Simulation summary

We ran rev-vdW-DF2//r²SCAN+rVV10 on the etch step F2(g) → F (on a further Si) + F (on the site's neighbour Si and the site's own Si), with the surface's Si-Si (the named bond) parted (the first reaction of F2 near the Si-Si back bond of (*Ge)(*Si)(*SiF)SiF; Ge in place of one of the site's Si neighbours) on dimerized Si(100)-(2×1) with one terminal Si-F bond per dimer atom (1.18 nm² cell) (remark: not checked against measurements) and found that its adsorption energy E_ads before reaction (negative = exothermic) is -0.19 eV and its ΔE (separated reactants → product) is -5.59 eV.